a-InGaZnO<sub>4</sub> obtained at a quenching rate of 3 K ps⁻¹, O atom (bonded to 1 In, 1 Ga and 1 Zn; 3.12 Å from the defect) at an O vacancy (charge +2; the missing O was bonded to 3 Ga; nearest metals Ga at 1.7 Å, Ga at 2.1 Å, Ga at 2.7 Å, Ga at 2.7 Å and In at 3.3 Å) / LAK on r2SCAN geometries (remark: such values missed their lab check; a learned potential made the glass; includes a lasting rearrangement of the glass) / quadrupole coupling C_Q of ¹⁷O: 5.09 MHz
amorphous In-Ga-Zn oxide (In:Ga:Zn = 3:1:2), O atom (bonded to 4 In; 3.08 Å from the defect) at interstitial H (charge -1; as H on metal; nearest metals Zn at 1.8 Å, In at 1.9 Å, Zn at 2.5 Å, In at 2.7 Å and Ga at 3.3 Å) / r²SCAN (remark: such values missed their lab check; a learned potential made the glass; usually not the lowest form at this charge; includes a lasting rearrangement of the glass; the sign means little, as η is near 1) / quadrupole coupling C_Q of ¹⁷O: 2.62 MHz / field-gradient asymmetry η: 0.94
amorphous In-Ga-Zn oxide (In:Ga:Zn = 5:1:3), O atom (bonded to 2 In, 1 Ga and 1 Zn; 3.69 Å from the defect) at interstitial H (charge +1; as a hydroxyl; nearest metals Zn at 2.4 Å, In at 2.7 Å, Ga at 2.8 Å, In at 2.8 Å and Zn at 3.0 Å) / LAK on r2SCAN geometries (remark: such values missed their lab check; a learned potential made the glass) / quadrupole coupling C_Q of ¹⁷O: -1.17 MHz
amorphous Ga2O3, O atom (bonded to 3 Ga at 1.87 to 1.97 Å) (the highest in coupling of 3 such), defect-free, quenched sample 2 / r²SCAN (remark: such values missed their lab check; a learned potential made the glass) / quadrupole coupling C_Q of ¹⁷O: 6.02 MHz / field-gradient asymmetry η: 0.53
amorphous In-Ga-Zn oxide (In:Ga:Zn = 5:1:6), O atom (of a hydroxyl; neighbours In at 2.15 Å (which has 5 O), In at 2.20 Å (6 O), Zn at 2.27 Å (5 O); H at 0.973 Å; 0.97 Å from the defect) at interstitial H (charge +1; as a hydroxyl; nearest metals Zn at 2.3 Å, In at 2.4 Å, In at 2.5 Å, Zn at 2.6 Å and In at 3.0 Å) / LAK on r2SCAN geometries (remark: such values missed their lab check; a learned potential made the glass) / quadrupole coupling C_Q of ¹⁷O: -5.64 MHz / field-gradient asymmetry η: 0.13
amorphous In-Ga-Zn oxide (In:Ga:Zn = 2:1:1), O atom (bonded to 2 In and 2 Zn at 1.97 to 2.24 Å), defect-free, quenched sample 1 / r²SCAN (remark: such values missed their lab check; a learned potential made the glass; the sign means little, as η is near 1) / quadrupole coupling C_Q of ¹⁷O: -1.94 MHz / field-gradient asymmetry η: 0.95
amorphous phase of In-Ga-Zn-O with 1:3:6 cation stoichiometry, O atom (bonded to 1 In, 1 Ga and 2 Zn; 3.99 Å from the defect) at interstitial H (charge -1; as a hydroxyl; nearest metals Zn at 2.5 Å, Ga at 2.5 Å, In at 2.6 Å, Zn at 2.6 Å and Zn at 2.9 Å) / r²SCAN (remark: such values missed their lab check; a learned potential made the glass; metals trap two of the electrons, and in HSE06 such forms are almost never as stable as charge +1; includes a lasting rearrangement of the glass) / quadrupole coupling C_Q of ¹⁷O: -2.62 MHz / field-gradient asymmetry η: 0.59
amorphous phase of In-Ga-Zn-O with 1:3:2 cation stoichiometry, O atom (bonded to 1 In, 2 Ga and 1 Zn; 3.47 Å from the defect) at interstitial H (charge -1; as a hydroxyl; nearest metals Ga at 2.4 Å, Ga at 2.5 Å, Ga at 2.5 Å, Ga at 2.7 Å and In at 3.3 Å) / r²SCAN (remark: such values missed their lab check; a learned potential made the glass; it may ionize in a larger cell; metals trap two of the electrons, and in HSE06 such forms are almost never as stable as charge +1; the sign means little, as η is near 1) / quadrupole coupling C_Q of ¹⁷O: -3.22 MHz / field-gradient asymmetry η: 0.94